Simulation summary

LiAg3Ru2O6 (space group C2/m, No. 12), 600 K by DFT (r2SCAN) → median speed (heat carriers along the best direction) 3.4 km/s, median lifetime (heat carriers along the best direction) 10 ps